First-principles data

| Formula | Symmetry | Case | Functional | Remark | Result |
|---|---|---|---|---|---|
| monoclinic InBeF₅ | C2/c | - | r2SCAN+rVV10 | - | cell volume per atom 14 A^3/atom |
| orthorhombic ordered Cs₁.₅Na₀.₅WO₄ | Pmn2₁ | - | r2SCAN meta-GGA | - | volumetric mass density 5.18 g/cm^3; formation energy with respect to competing phases 21 meV/atom; atomization energy per atom 5.33 eV per atom |
| tetragonal YbCs₂I₂Br₂ | I4/mmm | - | r2SCAN+rVV10 | - | cell volume per atom 47 A^3/atom |
| Na2TeBr6 | R-3 | (0001) surface, against: CdTe | r2SCAN+rVV10 | - | ionization potential (semilocal DFT) 7.19 eV; electron affinity at the semilocal level 4.48 eV |
| hexagonal CdNi₄La | P6₃mc | - | r2SCAN meta-GGA | - | ΔH_f -0.2 eV per atom |
| Si: silicon with 2 B, 1 F and 1 H added, and 1 Si removed, in charge state −1, structure 3e340c | - | - | PBEsol | - | energy change from the start -1.37 eV |
| trigonal Pt₂ZrP₂ | P3̄m1 | - | r2SCAN meta-GGA | - | magnetic moment per atom 0.0 μB per atom |
| CuI:S (10% CuBr, [S] = 10^15 cm⁻³, growth temperature 200 °C, anion share 0.68) | - | - | HSE (33% exact exchange) defect energies in mass action | - | log10 of the hole concentration in cm⁻³ 19.27; base-10 logarithm of the equilibrium solubility in cm⁻³ 17.58; supersaturation in energy terms -0.242 eV |
| Ba2Bi2O5 | P21/c | - | an optimally tuned hybrid with spin-orbit coupling | - | computed E_gap 3.1 eV |
| trigonal TiLaSbO₆ | P312 | - | r2SCAN+rVV10 | - | magnetic moment per atom 0.0 μB per atom |
| trigonal strontium tantalum gallium silicate | P321 | - | r2SCAN meta-GGA | - | ΔH_f -2.9 eV per atom |
| (100)-oriented L12 scandium trialuminide surface | Pm3̄m | - | r2SCAN+rVV10 | - | surface energy per unit area 1.6 J m⁻² |
| ZrIrSi | Pnma | - | r2SCAN meta-GGA | - | volumetric mass density 10.75 g/cm^3; formation energy with respect to competing phases -117 meV/atom; atomization energy per atom 7.03 eV per atom; N(E_F) 0.56 per eV per atom |
| SnO:Na ([Na] = 10^17 cm⁻³, growth temperature 280 °C, anion share 1) | - | - | r2SCAN | - | log10 of the hole concentration in cm⁻³ 19.35; acceptor depth 0.0606 eV; base-10 logarithm of the equilibrium solubility in cm⁻³ 19.03; supersaturation in energy terms -0.244 eV |
| orthorhombic ReWSiB | Cmcm | pair: Re W | PET-MAD, in a cluster expansion on structures that the potential relaxed and DFT didn't | or higher | temperature at which the structure becomes fully disordered in a cluster expansion trained on machine-learning potential energies 4000 K |
| KVO3·H2O | P21 | - | r2SCAN meta-GGA | - | ΔH_f -2.0 eV per atom |